First-principles data

| crystal | space group | system | functional | remark | specific surface energy [J m⁻²] |
|---|---|---|---|---|---|
| hexagonal VTaNa2Se4(11-20) surface | P-6m2, No. 187 | 3.5 Å thick | MACE-MPA-0 (machine-learned potential) | - | 0.58 |
| monoclinic SnNaF2Br(010) surface | P21/m, No. 11 | 4.0 Å thick | HSE12s | doubtful: it includes the strain energy of another functional's geometry | 0.10 |
| rhombohedral Al2Cu3Co2(11-20) surface | R3m, No. 160 | 3.9 Å thick | r2SCAN | - | 1.66 |
| monoclinic InPS2Se2(100) surface | C2, No. 5 | 14.7 Å thick | LDA | doubtful: it includes the strain energy of another functional's geometry | 0.39 |
| tetragonal Rh2LaSi2N(100) surface | I4/mmm, No. 139 | 4.0 Å thick | HSE06 | doubtful: it includes the strain energy of another functional's geometry | 1.69 |
| monoclinic Co3Ru2(100) surface | C2/m, No. 12 | 3.6 Å thick | LDA | doubtful: it includes the strain energy of another functional's geometry | 3.47 |
| trigonal CdPb2Se3(10-10) surface | P-3m1, No. 164 | 3.6 Å thick | PBEsol | - | 0.46 |
| HfZrSbAs | P-6m2 | (11-20) surface, 9.7 Å film | PET-OMat-S (machine-learned potential) | - | 1.30 |
| Y2ScIn3Se6 | C2/m | (010) surface, 6.0 Å film | MS1 | doubtful: it includes the strain energy of another functional's geometry | 0.67 |
| Ca3PdCu | P21/m | (010) surface, 6.3 Å film | r2SCAN | - | 0.73 |
| cubic IrMn2Si(110) surface | F-43m, No. 216 | 4.1 Å thick | r2SCAN | - | 1.19 |
| W2RuIr4Cu | P3m1 | (11-20) surface, 5.5 Å film | r2SCAN+SOC | doubtful: it includes the strain energy of another functional's geometry | 3.12 |
| orthorhombic SnAg2RaS4(010) surface | I222, No. 23 | 14.5 Å thick | PBEsol | - | 0.28 |
| tetragonal GaPdY2(110) surface | P4/mmm, No. 123 | 12.4 Å thick | PBEsol | - | 1.20 |
| Cd4HgS3Te2 | Cm | (010) surface, 8.6 Å film | PBEsol | - | 0.28 |
| monoclinic SnPb4Se4Te(010) surface | Cm, No. 8 | 8.7 Å thick | r2SCAN | - | 0.27 |
| orthorhombic Pt3Mn2Ti(010) surface | Cmmm, No. 65 | 17.7 Å thick | r2SCAN | not the ground state; doubtful | 2.03 |
| tetragonal La2SrS2F4(100) surface | I4/mmm, No. 139 | 6.0 Å thick | MS0 | doubtful: it includes the strain energy of another functional's geometry | 0.88 |
| CdSnS2 | P63mc | (11-20) surface, 4.0 Å film | PBEsol | - | 0.23 |
| CsSrBi | P4/nmm | (100) surface, 11.4 Å film | LDA | doubtful: it includes the strain energy of another functional's geometry | 0.37 |
| monoclinic LuSeO3F(010) surface | P21/m, No. 11 | 10.3 Å thick | HSE06 | - | 0.45 |
| hexagonal Zn6Zr2Sc(10-10) surface | P6/mmm, No. 191 | 12.8 Å thick | r2SCAN | - | 1.83 |
| monoclinic In2Sc3Te6(110) surface | C2/m, No. 12 | 11.9 Å thick | LDA | doubtful: it includes the strain energy of another functional's geometry | 0.47 |
| orthorhombic AuY2(001) surface | Pnma, No. 62 | 13.3 Å thick | r2SCAN+D3(BJ) | - | 1.37 |
| monoclinic Tl5Br4I(100) surface | C2/m, No. 12 | 20.3 Å thick | PBEsol | - | 0.19 |
| monoclinic Zr3HfS6(010) surface | C2/m, No. 12 | 21.3 Å thick | PBEsol | - | 0.75 |
| tetragonal Co2BaN2(101) surface | I4/mcm, No. 140 | 7.5 Å thick | HISS+SOC | doubtful: it includes the strain energy of another functional's geometry | 0.81 |
| rhombohedral Ga4Pt2RhBa(10-10) surface | R-3m, No. 166 | 3.7 Å thick | PBEsol | - | 1.23 |
| orthorhombic AgKF3(100) surface | Pnma, No. 62 | 6.2 Å thick | PBEsol | - | 0.21 |
| tetragonal Cu2CoRu(110) surface | P4/mmm, No. 123 | 8.8 Å thick | HSE06 | doubtful: it includes the strain energy of another functional's geometry | 1.65 |
| tetragonal RhZrHf4(110) surface | P4/mmm, No. 123 | 9.1 Å thick | PET-OMat-S (machine-learned potential) | - | 1.47 |
| hexagonal Ga2Pd4LaCa(11-20) surface | P-6m2, No. 187 | 10.9 Å thick | WC | doubtful: it includes the strain energy of another functional's geometry | 1.26 |